DFT results

## Hg3Zn2SeTe4 [R3m], (11-20) face, d_slab = 8.8 Å
DFT (PBEsol) results
mean distance to the closest neighbouring atom: 2.620 Å
geometric slab thickness excluding atomic radii: 7.554 Å
closest atom–atom distance: 2.413 Å

## HfTiSiGe [Pm], (010) surface, 9.2 Å film
DFT (PBEsol) results
mean distance to the closest neighbouring atom: 2.536 Å
geometric slab thickness excluding atomic radii: 7.779 Å
closest atom–atom distance: 2.459 Å